Relaxed structures from a DFT study of In on Ga's site at the Ga core of the perfect 60° dislocation in GaP (F-43m)

They can include metastable forms and reference structures, such as a clean host or a free molecule. Learned potentials proposed many of the starting structures, and made any amorphous part.

The defect in the dipole's cell (Ga287InP288, charge +2), relaxed in r2SCAN:
576
Lattice="18.2202 -18.9769 -0.8794 21.7806 18.9769 0.4988 0 0 15.4207" pbc="T T T"
P 23.847 -0.414 -0.226
P 22.103 -3.565 -0.002
Ga 17.612 -2.761 -0.025
Ga 24.318 -2.759 0.009
P 20.061 -6.72 0.139
Ga 22.28 -5.934 0.121
P 15.457 -3.6 0.059
P 19.855 -16.207 0.194
Ga 15.505 -15.418 0.246
Ga 22.141 -15.408 0.192
P 22.299 -13.036 0.218
Ga 24.572 -12.276 0.235
Ga 17.866 -12.249 0.244
P 17.904 -9.886 0.243
P 24.621 -9.879 0.211
Ga 20.12 -9.088 0.2
P 26.877 -6.65 0.186
Ga 15.634 -5.949 0.195
Ga 29.132 -5.758 0.25
P 29.164 -3.295 0.166
P 10.665 -0.663 0.238
P 15.651 -13.059 0.304
Ga 26.876 -9.074 0.251
Ga 13.527 -9.121 0.355
P 13.468 -6.793 0.352
Ga 11.186 -2.929 0.367
P 11.329 -9.895 0.483
Ga 31.638 -2.636 0.498
Ga 9.108 -6.132 0.585
P 38.902 -0.418 0.642
P 6.885 -6.783 0.694
P 9.096 -3.844 0.711
P 32.256 -0.308 0.714
Ga 34.567 0.424 0.671
Ga 4.986 -2.744 0.846
P 35.063 2.759 0.81
Ga 33.12 6.77 0.926
P 5.52 -0.425 1.036
Ga 7.859 0.311 1.047
Ga 1.177 0.424 1.014
Ga 30.901 3.828 0.981
P 30.892 6.119 1.032
P 8.488 2.636 1.109
P 28.748 3.008 1.126
Ga 28.668 9.88 1.125
Ga 10.909 3.328 1.234
P 10.88 5.778 1.213
Ga 26.5 6.804 1.201
P 13.134 9.084 1.232
P 26.463 9.13 1.219
P 24.338 5.948 1.311
Ga 13.125 6.661 1.283
P 19.877 9.078 1.332
Ga 15.394 9.864 1.311
Ga 22.092 9.884 1.308
P 22.151 12.247 1.338
P 15.462 12.25 1.322
Ga 24.365 13.066 1.298
P 15.622 2.732 1.412
Ga 17.839 3.545 1.44
Ga 24.466 3.598 1.37
P 17.696 5.914 1.36
Ga 19.913 6.711 1.358
Ga 17.729 13.031 1.356
P 17.943 15.402 1.428
P 24.542 15.423 1.38
Ga 20.221 16.213 1.429
P 13.859 -0.501 1.497
P 22.315 2.751 1.456
Ga 16.014 0.378 1.592
P 20.523 -0.42 1.676
P 27.162 -0.338 1.701
Ga 22.696 0.404 1.662
P 18.744 -3.569 1.926
Ga 20.936 -2.768 1.896
P 25.568 -3.511 1.971
Ga 14.341 -2.798 1.966
Ga 27.828 -2.657 2.025
Ga 29.075 0.869 1.963
Ga 18.786 -15.405 2.128
Ga 21.193 -12.244 2.145
P 21.242 -9.871 2.131
Ga 23.483 -9.089 2.128
P 16.74 -6.738 2.124
P 23.445 -6.706 2.063
Ga 18.933 -5.931 2.057
Ga 25.683 -5.896 2.089
P 16.541 -16.231 2.163
P 18.952 -13.04 2.166
Ga 14.598 -12.242 2.244
P 27.998 -9.914 2.197
Ga 16.808 -9.093 2.175
P 30.267 -6.615 2.208
P 14.613 -9.901 2.269
Ga 12.373 -6.034 2.294
P 12.25 -3.715 2.277
Ga 10.227 -9.16 2.432
Ga 32.559 -5.889 2.354
P 32.723 -3.499 2.423
P 10.201 -6.855 2.489
Ga 35.072 -2.753 2.471
Ga 5.845 -5.967 2.644
P 35.578 -0.416 2.59
Ga 37.864 0.402 2.576
Ga 8.145 -2.966 2.674
Ga 31.364 0.692 2.681
P 5.936 -3.629 2.751
Ga 34.1 3.643 2.754
P 34.175 5.971 2.833
P 2.213 -0.396 2.936
P 31.898 2.965 2.869
P 8.756 -0.701 2.999
Ga 4.499 0.419 2.962
P 5.011 2.756 2.998
Ga 7.362 3.481 3.03
P 7.465 5.877 3.05
Ga 29.801 6.841 2.981
P 29.771 9.148 3.034
Ga 27.651 3.76 3.074
P 27.607 6.071 3.114
Ga 9.75 6.631 3.119
Ga 12.01 9.926 3.139
P 12.172 2.622 3.2
P 14.304 5.89 3.233
Ga 23.23 6.735 3.241
P 16.525 9.072 3.244
P 23.187 9.09 3.228
Ga 25.38 9.91 3.161
P 25.417 12.252 3.211
Ga 12.629 0.264 3.32
P 25.571 2.802 3.304
Ga 14.41 3.503 3.3
P 21.039 5.92 3.29
Ga 16.545 6.692 3.277
Ga 18.763 9.865 3.261
P 18.832 12.236 3.28
Ga 21.071 13.041 3.276
P 21.277 15.405 3.346
Ga 23.519 16.241 3.323
P 19 2.748 3.391
Ga 21.19 3.559 3.368
P 17.187 -0.421 3.564
P 23.848 -0.414 3.628
Ga 19.367 0.396 3.565
Ga 25.983 0.477 3.585
P 22.113 -3.563 3.849
Ga 17.61 -2.762 3.83
P 15.455 -3.601 3.914
Ga 24.334 -2.758 3.855
P 19.854 -16.208 4.048
Ga 22.141 -15.408 4.046
P 20.063 -6.719 3.993
P 26.879 -6.648 4.041
Ga 15.633 -5.95 4.05
Ga 22.283 -5.932 3.974
P 29.165 -3.295 4.026
Ga 15.503 -15.419 4.102
P 22.299 -13.036 4.073
Ga 24.572 -12.275 4.09
Ga 17.866 -12.249 4.099
P 17.904 -9.886 4.098
P 24.621 -9.878 4.066
Ga 20.121 -9.088 4.055
Ga 26.877 -9.072 4.106
Ga 29.134 -5.759 4.105
P 10.665 -0.662 4.094
P 15.65 -13.059 4.159
Ga 13.525 -9.123 4.209
P 13.467 -6.794 4.207
Ga 11.186 -2.929 4.223
P 11.328 -9.898 4.338
Ga 31.623 -2.635 4.326
Ga 9.107 -6.131 4.441
P 6.884 -6.781 4.55
P 38.899 -0.419 4.494
Ga 34.559 0.423 4.527
P 9.096 -3.843 4.566
P 32.245 -0.31 4.571
Ga 4.99 -2.744 4.701
P 35.061 2.757 4.664
Ga 30.905 3.81 4.825
Ga 33.119 6.766 4.78
P 5.522 -0.425 4.891
Ga 7.86 0.311 4.902
Ga 1.176 0.424 4.867
P 30.893 6.106 4.882
P 8.488 2.636 4.964
P 28.749 3 4.98
Ga 28.666 9.883 4.98
Ga 10.91 3.329 5.089
P 10.88 5.779 5.067
Ga 13.126 6.662 5.138
Ga 26.497 6.805 5.057
P 13.134 9.085 5.087
P 26.461 9.131 5.075
Ga 24.464 3.597 5.225
P 17.698 5.909 5.216
P 24.336 5.948 5.166
Ga 19.914 6.709 5.213
P 19.879 9.076 5.187
Ga 15.391 9.873 5.159
Ga 22.093 9.882 5.164
P 22.154 12.245 5.194
P 15.456 12.265 5.164
Ga 17.727 13.033 5.208
Ga 24.367 13.065 5.154
P 24.547 15.422 5.236
P 15.622 2.731 5.267
P 22.313 2.75 5.31
Ga 17.84 3.542 5.296
P 17.929 15.403 5.271
Ga 20.213 16.214 5.278
P 13.859 -0.501 5.353
Ga 16.014 0.378 5.447
P 20.521 -0.42 5.53
Ga 22.694 0.404 5.515
P 27.16 -0.341 5.557
Ga 20.936 -2.769 5.744
P 18.744 -3.569 5.778
P 25.567 -3.512 5.825
Ga 14.341 -2.799 5.822
Ga 29.071 0.867 5.835
P 23.444 -6.706 5.918
Ga 18.932 -5.931 5.911
Ga 25.683 -5.897 5.943
Ga 27.827 -2.659 5.882
P 16.541 -16.232 6.018
Ga 18.786 -15.405 5.982
P 18.952 -13.04 6.021
Ga 21.193 -12.244 6
P 21.241 -9.872 5.985
Ga 16.808 -9.093 6.029
Ga 23.483 -9.089 5.983
P 16.74 -6.739 5.978
Ga 14.598 -12.242 6.099
P 14.613 -9.902 6.124
P 27.997 -9.915 6.052
P 30.267 -6.617 6.063
Ga 12.373 -6.035 6.149
P 12.25 -3.716 6.132
Ga 32.558 -5.891 6.204
P 32.722 -3.501 6.243
Ga 10.227 -9.161 6.286
P 10.201 -6.856 6.343
Ga 35.071 -2.754 6.321
P 35.577 -0.417 6.442
Ga 37.863 0.402 6.429
Ga 5.845 -5.967 6.5
Ga 8.145 -2.966 6.53
Ga 31.364 0.691 6.547
P 5.936 -3.63 6.608
Ga 34.1 3.642 6.61
P 31.898 2.965 6.723
P 34.174 5.97 6.688
P 2.212 -0.396 6.789
Ga 4.498 0.419 6.816
Ga 29.8 6.84 6.828
P 8.755 -0.701 6.855
P 5.011 2.755 6.852
Ga 7.361 3.481 6.885
Ga 27.651 3.76 6.926
P 7.465 5.876 6.904
P 29.771 9.147 6.885
P 27.607 6.071 6.968
Ga 9.75 6.63 6.974
Ga 12.009 9.925 6.994
Ga 25.379 9.909 7.018
P 12.172 2.622 7.055
P 14.304 5.889 7.087
P 21.039 5.92 7.146
Ga 16.545 6.692 7.128
Ga 23.23 6.735 7.098
P 16.525 9.071 7.09
P 23.187 9.09 7.085
Ga 18.763 9.865 7.114
P 18.832 12.236 7.131
P 25.416 12.251 7.068
Ga 21.071 13.041 7.129
Ga 12.629 0.264 7.175
P 19.001 2.748 7.248
P 25.57 2.802 7.157
Ga 14.41 3.503 7.155
Ga 21.19 3.559 7.224
P 21.277 15.405 7.193
Ga 23.519 16.241 7.174
P 17.188 -0.421 7.42
Ga 19.368 0.395 7.421
Ga 25.977 0.476 7.438
P 23.843 -0.415 7.481
P 22.102 -3.565 7.7
Ga 17.612 -2.762 7.684
Ga 24.318 -2.76 7.701
P 20.06 -6.721 7.847
Ga 22.279 -5.935 7.827
P 15.456 -3.601 7.769
P 19.855 -16.208 7.903
Ga 22.141 -15.408 7.901
P 22.298 -13.037 7.928
Ga 24.571 -12.276 7.945
P 24.62 -9.88 7.921
Ga 20.12 -9.089 7.909
P 26.877 -6.651 7.895
Ga 15.633 -5.95 7.905
P 29.16 -3.297 7.881
P 10.665 -0.663 7.949
Ga 15.504 -15.419 7.957
P 15.651 -13.059 8.014
Ga 17.866 -12.25 7.954
P 17.904 -9.886 7.953
Ga 26.876 -9.075 7.961
Ga 29.131 -5.761 7.96
Ga 13.526 -9.122 8.064
P 13.468 -6.794 8.062
Ga 11.186 -2.93 8.078
P 11.328 -9.896 8.192
Ga 31.633 -2.641 8.154
Ga 9.108 -6.133 8.296
P 38.9 -0.419 8.347
P 6.885 -6.784 8.405
P 9.096 -3.844 8.422
P 32.255 -0.315 8.429
Ga 34.565 0.422 8.382
P 35.063 2.758 8.519
Ga 4.986 -2.744 8.557
Ga 33.119 6.768 8.634
P 5.52 -0.425 8.747
Ga 1.176 0.424 8.721
Ga 30.899 3.824 8.67
P 30.891 6.116 8.733
Ga 7.858 0.31 8.758
P 8.488 2.635 8.819
P 28.747 2.998 8.832
Ga 28.668 9.879 8.835
Ga 10.909 3.327 8.944
P 10.879 5.778 8.922
Ga 26.499 6.804 8.912
P 13.134 9.082 8.941
P 26.462 9.129 8.93
P 24.337 5.947 9.022
Ga 13.125 6.66 8.992
P 19.876 9.078 9.043
Ga 15.394 9.862 9.007
Ga 22.092 9.884 9.019
P 15.462 12.247 9.006
P 22.151 12.246 9.049
Ga 24.365 13.066 9.009
P 15.622 2.732 9.123
Ga 24.465 3.597 9.08
P 17.695 5.914 9.072
Ga 19.913 6.711 9.069
Ga 17.729 13.03 9.06
P 17.942 15.401 9.115
P 24.542 15.423 9.091
Ga 20.22 16.213 9.127
P 13.86 -0.501 9.208
P 22.314 2.75 9.166
Ga 17.839 3.545 9.152
Ga 16.015 0.378 9.302
P 20.521 -0.421 9.386
P 27.156 -0.338 9.407
Ga 22.694 0.403 9.371
P 18.745 -3.569 9.634
Ga 20.937 -2.769 9.601
P 25.536 -3.52 9.668
Ga 14.342 -2.799 9.677
Ga 27.775 -2.666 9.707
Ga 29.078 0.859 9.672
Ga 18.787 -15.406 9.837
P 21.239 -9.874 9.84
Ga 23.48 -9.093 9.837
P 16.741 -6.737 9.834
P 23.437 -6.711 9.772
Ga 18.933 -5.931 9.767
Ga 25.674 -5.905 9.794
P 16.543 -16.232 9.873
P 18.952 -13.041 9.876
Ga 21.192 -12.246 9.855
P 27.996 -9.918 9.907
Ga 16.809 -9.092 9.884
P 30.266 -6.62 9.917
Ga 14.6 -12.239 9.953
P 14.614 -9.899 9.979
Ga 12.373 -6.035 10.004
Ga 32.569 -5.913 10.042
P 12.251 -3.716 9.988
P 32.772 -3.544 10.021
Ga 10.227 -9.161 10.141
P 10.202 -6.856 10.199
Ga 35.089 -2.757 10.164
P 35.583 -0.416 10.298
Ga 37.867 0.401 10.283
Ga 5.845 -5.968 10.355
Ga 8.144 -2.967 10.385
Ga 31.373 0.721 10.389
P 5.935 -3.63 10.462
Ga 34.103 3.649 10.462
P 34.176 5.976 10.542
P 2.21 -0.396 10.644
P 31.896 2.991 10.567
P 8.755 -0.701 10.71
Ga 4.497 0.418 10.672
P 5.01 2.755 10.707
Ga 7.361 3.48 10.74
Ga 29.802 6.838 10.686
P 29.772 9.145 10.742
Ga 27.654 3.757 10.781
P 7.464 5.875 10.76
P 27.609 6.068 10.822
Ga 9.749 6.628 10.829
Ga 12.008 9.922 10.848
P 12.172 2.622 10.911
P 14.304 5.891 10.943
P 23.186 9.091 10.94
Ga 25.379 9.91 10.872
P 25.416 12.252 10.922
Ga 12.629 0.264 11.03
P 25.572 2.801 11.014
Ga 14.41 3.504 11.011
P 21.039 5.92 11.001
Ga 16.544 6.697 10.986
Ga 23.23 6.736 10.952
P 16.521 9.078 10.95
Ga 18.761 9.867 10.97
P 18.829 12.239 10.989
Ga 21.068 13.043 10.985
Ga 23.514 16.241 11.032
P 19.001 2.749 11.103
Ga 21.19 3.559 11.079
P 21.269 15.407 11.052
P 17.188 -0.421 11.275
P 23.846 -0.414 11.338
Ga 19.368 0.396 11.277
Ga 25.981 0.476 11.294
Ga 17.612 -2.761 11.54
P 15.457 -3.601 11.624
P 22.105 -3.565 11.559
Ga 24.322 -2.759 11.564
P 20.061 -6.72 11.704
Ga 22.28 -5.934 11.685
P 29.012 -3.348 11.716
P 19.854 -16.209 11.759
Ga 15.512 -15.41 11.812
Ga 22.14 -15.41 11.757
P 22.296 -13.039 11.783
Ga 24.568 -12.281 11.8
Ga 17.869 -12.246 11.81
P 17.905 -9.884 11.808
P 24.613 -9.887 11.776
Ga 20.121 -9.088 11.765
Ga 26.867 -9.088 11.816
P 26.856 -6.671 11.75
Ga 15.634 -5.95 11.76
Ga 29.102 -5.795 11.81
P 10.665 -0.663 11.804
P 15.655 -13.053 11.869
Ga 13.526 -9.122 11.92
P 13.468 -6.793 11.917
Ga 11.186 -2.93 11.933
P 11.329 -9.897 12.048
In 31.539 -2.64 12.034
Ga 9.108 -6.132 12.151
P 38.899 -0.419 12.205
Ga 34.592 0.452 12.239
P 6.885 -6.783 12.26
P 9.096 -3.844 12.277
P 32.287 -0.196 12.299
Ga 4.986 -2.744 12.412
P 35.072 2.778 12.375
Ga 30.904 3.816 12.534
Ga 33.12 6.768 12.49
P 5.519 -0.425 12.602
Ga 7.859 0.31 12.613
Ga 1.175 0.423 12.577
P 30.893 6.111 12.592
P 8.488 2.636 12.674
P 28.749 3 12.69
Ga 28.668 9.88 12.69
Ga 10.909 3.328 12.8
P 10.88 5.779 12.778
Ga 13.126 6.662 12.848
Ga 26.5 6.804 12.766
P 13.134 9.085 12.797
P 26.463 9.129 12.784
Ga 24.466 3.597 12.935
P 17.696 5.914 12.926
P 24.338 5.948 12.876
Ga 19.913 6.712 12.924
P 19.876 9.079 12.898
Ga 15.39 9.875 12.87
Ga 22.091 9.884 12.874
P 22.15 12.247 12.904
P 15.454 12.268 12.875
Ga 17.725 13.034 12.919
Ga 24.365 13.066 12.864
P 24.541 15.423 12.946
P 15.622 2.732 12.978
P 22.315 2.75 13.021
Ga 17.839 3.545 13.007
P 17.925 15.404 12.982
Ga 20.209 16.214 12.988
P 13.86 -0.501 13.063
P 20.522 -0.42 13.242
Ga 16.015 0.378 13.158
Ga 22.695 0.403 13.228
P 27.161 -0.339 13.267
P 18.745 -3.569 13.491
P 25.536 -3.519 13.545
Ga 14.342 -2.798 13.532
Ga 20.937 -2.768 13.459
Ga 29.077 0.865 13.537
P 23.439 -6.71 13.63
Ga 18.933 -5.93 13.623
Ga 27.777 -2.664 13.609
P 16.544 -16.231 13.729
Ga 18.787 -15.405 13.693
P 18.952 -13.04 13.732
Ga 21.192 -12.245 13.711
P 21.239 -9.873 13.697
Ga 16.809 -9.092 13.74
Ga 23.48 -9.092 13.694
P 16.741 -6.737 13.689
Ga 25.676 -5.904 13.658
Ga 14.6 -12.239 13.81
P 14.614 -9.899 13.835
P 27.996 -9.917 13.763
P 30.266 -6.614 13.773
P 12.251 -3.715 13.843
Ga 12.373 -6.034 13.859
Ga 32.569 -5.907 13.934
Ga 10.228 -9.161 13.997
P 10.202 -6.855 14.054
P 32.777 -3.535 14.063
Ga 35.092 -2.755 14.05
Ga 37.869 0.402 14.143
Ga 5.845 -5.968 14.21
Ga 8.144 -2.966 14.24
P 35.588 -0.414 14.156
P 5.935 -3.63 14.317
Ga 31.367 0.73 14.269
Ga 34.103 3.649 14.323
P 31.894 2.995 14.446
P 34.177 5.976 14.4
P 2.21 -0.396 14.5
Ga 4.497 0.419 14.527
Ga 29.803 6.838 14.542
P 8.755 -0.701 14.565
P 5.01 2.755 14.563
Ga 7.361 3.48 14.596
Ga 27.654 3.76 14.637
P 7.464 5.875 14.615
P 29.773 9.146 14.597
P 27.608 6.071 14.678
Ga 9.749 6.63 14.686
Ga 12.009 9.925 14.705
Ga 25.38 9.909 14.727
P 12.172 2.622 14.766
P 14.304 5.891 14.798
Ga 16.544 6.697 14.84
Ga 23.23 6.736 14.807
P 16.522 9.078 14.806
P 23.187 9.091 14.794
Ga 18.761 9.867 14.825
P 18.829 12.239 14.844
P 25.416 12.251 14.777
Ga 21.068 13.043 14.84
Ga 12.629 0.264 14.885
P 25.573 2.803 14.869
Ga 14.41 3.504 14.866
Ga 21.191 3.56 14.934
P 21.039 5.921 14.856
P 21.269 15.407 14.907
Ga 23.514 16.241 14.886
P 19.001 2.749 14.958
P 17.188 -0.421 15.13
Ga 19.368 0.396 15.132
Ga 25.982 0.477 15.151
